Simulation summary

crystal & system & theory & remark & result \\
\hline
H_i near the SiO$_{2}$/4H-SiC(0001) and (000-1) interfaces (structure model 3) & 1.4 Å into the amorphous SiO2 from interface 1, the Si face, (0001), of 4H-SiC against SiO2, bonded to 1 C at charge +1, bonded to 1 C at charge -1, Fermi level at the VBM of 4H-SiC, against H2 molecules & HISS & one site in one model; not checked against measurements & E$_{form}$(q = -1) 2.82 eV \\
cyclo[CH2CH2CH2CHCHCH] adsorbed on Ir(100) & - & RPBE//rev-vdW-DF2 & the same calculation in rev-vdW-DF2 missed its lab check & formation energy relative to CH$_{4}$(g) and H$_{2}$(g) 5.81 eV \\
C$_{2}$H$_{5}$/Ru(0001) precovered with p-cymene at a density of 0.6 nm⁻² & 1.59 nm² cell, cymene: p-cymene & rev-vdW-DF2 & this method missed its lab check on clean surfaces & formation energy relative to CH$_{4}$(g) and H$_{2}$(g) 0.82 eV \\
Rh(cyclo[CCHCHCHCH]) adsorbed on Rh(100) & - & rev-vdW-DF2 & this method missed its lab check; an adsorbate's ring lies on the surface, and has nearly left its metal & formation energy relative to Rh(s), CH$_{4}$(g) and H$_{2}$(g) 4.83 eV \\